[r²SCAN with semicore states] a-InGaZnO4 model prepared by cooling at 270 K/ps, Ga atom (bonded to 4 O at 1.82 to 1.86 Å), defect-free, melt-quenched sample 5 (remark: such values missed their lab check; a learned potential made the glass): ⁷¹Ga C_Q = 17.1 MHz
[r²SCAN+rVV10] freestanding (001)-oriented tetragonal HfO2 (P42/nmc) thin film with a thickness of 6 cation layers, Miller indices referred to a 3.6 × 3.6 × 5.2 Å cell, under +3% biaxial strain, clean surfaces, symmetry-constrained (remark: not checked against measurements): E_rel of the parent bulk at equal strain (ref. unstrained bulk m-phase, P21/c) = 239.7 meV per cation